DFT results

[r²SCAN with HSE06 band edges] scheelite-type SrZnF4, oxygen incorporated on the fluorine sublattice (OF): trap level Et − Ev (+/2+) = 1.23 eV